When an oxygen interstitial complexed with substitutional germanium in diamond cubic elemental silicon (space group Fd-3m, No. 227) (charge 0, C1 but nearly Cs symmetry, local vibrational mode: the 2nd highest of 2, mostly of atoms other than the defect's O) is calculated with HSE06 at r²SCAN's lattice, the harmonic vibrational frequency (64-site supercell, single k-point) is 635 cm^-1.
We ran GGA-PBEsol on the band of the antisymmetric deformation of CH3 bonded to C (mixed with the scissor of CH2 bonded to C and N; 4 modes per cell) at the reacting site after the step O-H* + O-Hf(NEtMe)3* → (O)2Hf(NEtMe)2* + HNEtMe (earlier: Hf(NEtMe)4 binds at O-H and loses NEtMe as HNEtMe) on amorphous SiO2 with 4.1 OH/nm² (1.5 nm² cell) (remark: such values missed their lab check in r2SCAN+rVV10; one small patch, and a learned potential made the glass; the product may have lower forms) and found that its intensity-weighted centroid of the harmonic frequencies is 1418 cm^-1.
When the band of the symmetric C-H stretch of CH3 bonded to Si (3 modes per cell) at the reacting site after the step N-H* + SiMe3Cl → N-SiMe3* + HCl on β-Si3N4(0001) with 6.0 NH2/nm² and 6.0 NH/nm² (1.5 nm² cell) is calculated with rev-vdW-DF2 (remark: such values missed their lab check in r2SCAN+rVV10; the product may have lower forms), the intensity-weighted centroid of the harmonic frequencies is 2924 cm^-1.